Simulation summary

* clean W(110) vs. amorphous InGaZnO₄ with 6.9 OH/nm², initial uptake of tetrakis(dimethylamido)hafnium with no inhibitor, precursor pressure of 10 Pa: transition-state theory on rev-vdW-DF2//r2SCAN+rVV10 (no better than guessing on published processes) (remark: this method missed its lab check on sticking probabilities; first steps on ideal surfaces, not a film's selectivity; one patch of a glass that a learned potential made; the slab has a lower form; this approach missed its lab check on selectivity; uptake on InGaZnO4 may be too high; uptake on W(110) may be too high) log10(R_W(110)/R_InGaZnO₄) for uptake at 150 °C 0.0, log10(R_W(110)/R_InGaZnO₄) for uptake at 250 °C 0.0, log10(R_W(110)/R_InGaZnO₄) for uptake at 350 °C 0.0